Calculated properties

[DFT-PBE] tetragonal Mn3PdN in P-4m2, at the lattice parameters of Mn3AgN: mean nearest-neighbour (NN) spacing = 2.125 Å, mean distance between the palladium site and the 12 closest atoms = 2.806 Å
[DFT-r2SCAN] cubic V3Sb7 in Im-3m, at the lattice parameters of Mo3Sb7: mean nearest-neighbour (NN) spacing = 2.801 Å, mean distance between the vanadium site and the 9 closest atoms = 2.820 Å
[DFT-r2SCAN] monoclinic SnWO5 in Cc, -3% axial strain along [010] at fixed cross-section: mean nearest-neighbour (NN) spacing = 1.873 Å, shortest Sn nearest-neighbour distance = 1.943 Å, maximum first-shell Sn–neighbour separation r_max = 2.223 Å
[DFT-PBEsol] Sr2HfSnO6 in I4/m, +3% biaxial strain in the (001) plane, other dimensions held: mean nearest-neighbour (NN) spacing = 2.196 Å, shortest Hf nearest-neighbour distance = 2.055 Å, maximum first-shell Hf–neighbour separation r_max = 2.101 Å
[DFT-PBEsol] Mg3SeTe2 in Imm2, +3% uniaxial strain along [100], other dimensions held: mean nearest-neighbour (NN) spacing = 2.673 Å, shortest Mg nearest-neighbour distance = 2.594 Å, maximum first-shell Mg–neighbour separation r_max = 2.810 Å
[DFT-r2SCAN] tetragonal Cs2SnBrClI4 in I4mm, +3% biaxial strain parallel to (001), zero out-of-plane strain: mean nearest-neighbour (NN) spacing = 3.042 Å, shortest Br nearest-neighbour distance = 2.650 Å, maximum first-shell Br–neighbour separation r_max = 2.650 Å
[DFT (LDA)] trigonal Sn4Ge7Si in P3m1, +1.6% biaxial strain parallel to (0001), zero out-of-plane strain: mean nearest-neighbour (NN) spacing = 2.541 Å, shortest Sn nearest-neighbour distance = 2.596 Å, maximum first-shell Sn–neighbour separation r_max = 2.725 Å
[DFT-PBE] orthorhombic PdSn4 in Ccce, -2.25% biaxial strain parallel to (100), zero out-of-plane strain: mean nearest-neighbour (NN) spacing = 2.787 Å, shortest Pd nearest-neighbour distance = 2.787 Å, maximum first-shell Pd–neighbour separation r_max = 2.823 Å